First-principles data

Ti2AgCu (P4mm) / PET-MAD-S 1.6 (machine-learned potential) / shear modulus (Hill average): 53.24 GPa / Young's modulus (Hill average): 138.8 GPa / elastic constant C11: 157.0 GPa / elastic constant C12: 109.5 GPa / elastic constant C13: 95.92 GPa / elastic constant C33: 146.0 GPa